When the reaction Cl* + BuSH → SBu* + HCl (BuSH = butanethiol) on (101) surface of α-cristobalite SiO2 with an areal chlorine density of 4.9 nm⁻² (simulation cell cross-section 1.63 nm²) is calculated with r2SCAN+rVV10, the length of the new S-Si bond in the product is 2.09 Å.
We ran transition-state theory on rev-vdW-DF2//r2SCAN+rVV10 on the reaction O-H* + Hf(OiPr)4 → O-Hf(OiPr)3* + iPrOH (Hf(OiPr)4 = tetraisopropoxohafnium) on a-Al2O3 slab with 7.2 surface OH per nm² (at a gas pressure of 10 Pa, in a 2.22 nm² simulation cell) (remark: this method missed its lab check on sticking probabilities; a higher saddle may lie on the way; an upper limit; no saddle was found; one patch of a glass that a learned potential made; the slab has a lower form) and found that its log10 of the reaction probability per collision (250 °C) is 0.0.
We ran r²SCAN on an unsaturated Si bond (backing atoms Ge, Ge, O) in the vicinity of the boundary between HfO2/SiO2 and Si0.75Ge0.25(001) constrained to the Si in-plane lattice parameter (0.4 Å into the Si0.75Ge0.25 from interface 4, the lower (001) face of Si0.75Ge0.25 against SiO2, total charge 0, reaction: Si• + NH3 → Si-NH2 + H) (remark: one path at one site in one model; the bonds that change differ from those named; the end was held apart, and is no minimum; the released atom ends up bonded, not free; a doubtful saddle; no saddle lies above both ends; not checked against measurements) and found that its reverse barrier is 0.00 eV.
We ran LAK + Boltzmann transport on MnP-type NiSi(010) roughened by a compact island of about half a monolayer of its own atoms (surface area per cell: 114 Å²) (remark: the same calculation in r2SCAN missed its lab check on pure metals) and found that its diffuseness 1 - p of electron scattering (share of drift momentum lost, 0 if specular) is 0.836, its added resistivity times thickness per surface of a thick film (averaged over current directions) is 18.18 μΩ cm nm, its added resistivity times thickness per surface of a thick film (current along [100]) is 13.71 μΩ cm nm and its added resistivity times thickness per surface of a thick film (current along [001]) is 22.67 μΩ cm nm.
We ran DD-PBE0 on the Cl_O defect in amorphous InGaZnO4 (original O-site coordination: 1 Zn + 3 In at 1.91, 2.16, 2.16 and 2.29 Å, respectively) (remark: a learned potential made the glass; not checked against measurements; one site in one model) and found that its reaction energy of filling the O vacancy (negative if favourable) (from ½Cl2, charge 0 when empty and +1 when filled, Fermi level at the conduction band minimum) is -0.66 eV and its reaction energy of filling the O vacancy (negative if favourable) (from ½Cl2, charge +2 when empty and +1 when filled, Fermi level at the conduction band minimum) is -2.38 eV.
When the gas-phase dissociative electron attachment e⁻ + Ir(MeCp)(C2H4)2 → Ir(MeCp)(C2H4)⁻ + C2H4 is calculated with PBE0-D3(BJ)//ωB97X-D3(BJ) (remark: not checked against measurements), the thermochemical threshold energy at 0 K is 1.40 eV.
We ran r2SCAN+rVV10 on the reaction HfCp(NMe2)3 → C11H22HfN3* + H* (by C-H scission; HfCp(NMe2)3 = (cyclopentadienyl)tris(dimethylamido)hafnium) at a full inhibitor layer of bis(dimethylamino)dimethylsilane (bound by SiMe2(NMe2)2 → SiC4H12N* + C2H6N*; 1.3 per nm²) on clean (110) facet of W (simulation cell cross-section 1.48 nm²) (remark: the inhibitors move aside, over an unknown barrier) and found that its Bader charge of the reacting C atom at the transition state is -0.35 e and its Bader charge of the reacting H atom at the transition state is -0.12 e.
We ran HSE06 (relaxed in HSE06) on interstitial O in amorphous In-Zn oxide (In:Zn = 5:1) (at a site where it rests at charge 0 as a peroxide ion, with O bonded to In at 2.11 Å, In at 2.27 Å, and O bonded to Zn at 2.15 Å, In at 2.23 Å, In at 2.23 Å) (remark: a learned potential made the glass; not checked against measurements, and a related check on crystals missed; one site in one model) and found that its transition level below conduction band (0/-1) is -0.14 eV, its transition level below conduction band (-1/-2) is 0.80 eV, its transition level above valence band (0/-2) is 1.65 eV, its transition level above valence band (0/-1) is 2.12 eV and its transition level above valence band (-1/-2) is 1.18 eV.
When an unsupported 1.1-nm-thick nanosheet with (111) faces, made of Rh (Fm-3m) (slab of 5 atomic layers, ordered Cl adlayer (8 atoms/nm²) on the top surface) is calculated with r²SCAN, the relaxed interlayer spacing (layers 1 and 2 from the top) is 2.166 Å, the relaxed interlayer spacing (layers 2 and 3 from the top) is 2.211 Å and the relaxed interlayer spacing (layers 3 and 4 from the top) is 2.180 Å.
When HfO2:N in the monoclinic P21/c phase, N on 3.12% of the anion sublattice, compensating V_O on 1.56% of sites (lattice-matched to the (111) plane of the polar phase at +2% biaxial strain, in its own lowest-energy orientation, Hf32O61N2 supercell) is calculated with GGA-PBEsol (remark: not checked against measurements), the shortest edge of the pseudocubic cell is 4.936 Å, the middle edge of the pseudocubic cell is 5.106 Å and the longest edge of the pseudocubic cell is 5.299 Å.
We ran GGA-PBEsol on the solute element Co at the (110)-oriented free surface of Mo (Im-3m) (one terrace-adsorbed Co atom per 8.1 Å of ledge, on an unreconstructed vicinal (5 4 -1) face with ledges along [1-11] and terraces 11.5 Å across) and found that its height above the unrelaxed terrace is 1.58 Å and its shortest Co-Mo distance is 2.29 Å.
We ran ωB97M-V//ωB97X-D3(BJ) on dissociative electron attachment to gas-phase BH2(CF3) yielding BH(CF3)⁻ + H (remark: not checked against measurements; a ground state's spin is unsure) and found that its thermochemical threshold energy at 0 K is 3.41 eV.
When Cr substitution at W paired with a neighbouring H adatom, free-standing 2D 2H-WS2 is calculated with r2SCAN+rVV10 (remark: not checked against measurements), the binding energy (positive if they attract) (between neutral defects) is 1.05 eV.
When interstitial W in wurtzite GaN (P63mc) is calculated with HSE, the distance from the W atom to its nearest neighbour, N (charge +5) is 1.77 Å, the distance from the W atom to its nearest neighbour, N (charge +4) is 1.77 Å, the distance from the W atom to its nearest neighbour, N (charge +3) is 2.05 Å, the distance from the W atom to its nearest neighbour, N (charge +2) is 1.96 Å and the distance from the W atom to its nearest neighbour, N (charge 0) is 2.03 Å.
When the gas-phase reaction La(OtBu)3 → La(OH)(OtBu)2 + Me2C=CH2 is calculated with r2SCAN-D4//PBE0-D3(BJ) (remark: not checked against measurements), the activation enthalpy at 298 K (one step) is 259.3 kJ/mol.
We ran r2SCAN ΔSCF on an In atom (neighbours O at 2.08, 2.09, 2.17, 2.18 and 2.25 Å; nearest metal Zn at 2.92 Å) in amorphous In-Zn oxide (In:Zn = 1:5) (defect-free, quenched sample 1) (remark: not checked against measurements; a learned potential made the glass) and found that its core-level In 3d binding-energy shift (relative to its element's mean in the defect-free film) is -0.14 eV.
We ran DD-RSH-CAM on Cu on Mo's site in 3R-MoS2 (R3m) (remark: less sure for a partly filled d or f shell; this method missed its lab check) and found that its transition level above valence band (0/-1) is 0.25 eV, its transition level below conduction band (0/-1) is 1.13 eV, its transition level above valence band (-1/-2) is 0.84 eV and its transition level below conduction band (-1/-2) is 0.54 eV.
When an O atom (neighbours In at 2.09 Å (which has 6 O), In at 2.12 Å (4 O), In at 2.16 Å (5 O); 3.0 Å from the defect) at an O vacancy (charge +1; the missing O was bonded to 2 In and 1 Ga; nearest metals Ga at 1.8 Å, In at 2.1 Å, In at 2.4 Å, In at 2.8 Å and Ga at 3.4 Å) in amorphous In-Ga-Zn-O (In:Ga:Zn = 2:1:1) is calculated with HSE06 on r2SCAN geometries (remark: not checked against measurements; a learned potential made the glass; this form is never the stable one in HSE06), the isotropic ¹⁷O hyperfine coupling is -46.5 MHz, the principal ¹⁷O hyperfine value (smallest in size) is -34.8 MHz, the principal ¹⁷O hyperfine value (middle in size) is -35.1 MHz and the principal ¹⁷O hyperfine value (largest in size) is -69.5 MHz.
We ran DD-RSH-CAM on Pt_{i} in rhombohedral LaAlO3 (R-3c) (remark: not converged with the cell's size; a lower state may be missing; spin-orbit coupling matters here, and is left out; less sure for a partly filled d or f shell; r2SCAN misplaces the host's 4f levels; a charge may not be stable; the carriers may be the host's own; the host's gap may be too wide; this method missed its lab check) and found that its transition level above valence band (+4/+3) is 0.18 eV and its transition level below conduction band (+4/+3) is 6.20 eV.
We ran RPBE on Cl at the Mo/TaN coincidence phase boundary, (110) plane of Mo against the Ta-terminated (0001) plane of WC-type TaN (1 solute per 1.05 nm², 15:14 surface unit cell match, twist angle 0.4°, TaN strain 1.4% and -0.7%) (remark: the same calculation in r2SCAN missed its lab check; an idealized interface, with no sites tried inside the TaN) and found that its Rice-Wang change in the work of separation per solute atom (negative if embrittling) (solute on the Mo fracture surface) is -5.51 eV.
We ran RPBE on rescaled r2SCAN geometries on Cl_{i} in Ru (P63/mmc) (energetically most favorable site, Cl supplied by HCl precursor, H2 given off) (remark: not checked against measurements; the small cell strains the interstitial, raising its energy) and found that its solution energy (without zero-point energy) is 7.78 eV and its solution energy (with zero-point energy from r2SCAN) is 7.82 eV.
We ran rev-vdW-DF2 on gaseous La(C5H5)3 (from the crystal with space group P21/c, 8 formula units per primitive cell, hypothetical packing copied from the Ho analogue) and found that its dipole moment is 0.04 D and its mean La-C bond length is 2.826 Å.
When a substrate-free film of 10 cation planes cut parallel to (110) from a halite-type MgO crystal (Fm-3m) (2×2 in-plane cell, uptake of 2 HF per face per 50 Å²) is calculated with r2SCAN+rVV10 (remark: not checked against measurements; sensitive to the arrangement of H; the k-mesh can miss a band edge), the electron affinity (from the bulk band edge, mean of both faces) is 1.35 eV.
When intermediate IM2 in the Al-O bond-breaking reaction of HF2⁻(aq) with the Al2O3 model cluster AlF2(H2O)-OAl(OH)2(H2O) (3 further explicit waters, etchant at 1 mol/L, a path on which the metal first binds the new group; at this point: with the bond whole and a new group other than water on the metal) is calculated with ωB97M-V/SMD//B3LYP-D4, the Al-O Wiberg bond order (bond to the leaving group) is 0.32, the intrinsic atomic orbital charge on the central Al is 1.51 e and the intrinsic atomic orbital charge on the leaving O is -0.89 e.